DFT results

Calculations on RbKNa₂S₂ in P4mm, tetragonal with DFT-PBEsol yield a cell volume per atom of 26.3 Å3/atom. With DFT-PBEsol, we obtain for NaRhS₂ in P3̄m1, trigonal (+2% uniaxial strain along [11-20], other dimensions held) a wavenumber of the lowest-lying optical phonon at the Brillouin zone centre (negative if imaginary) of 116.2 1/cm.